Computed values

| Formula | Symmetry | System | Method | Result |
|---|---|---|---|---|
| SrRh6Ge3Si | P-6m2, #187 | - | DFT-HSE06 | DOS within ~0.4 eV of E_F 0.282 states/eV per atom |
| (1 0 0) Pd3Ni7 surface | C2/m, #12 | 12.7 Å thin film | DFT-HSE06 | electron work function 4.1 eV |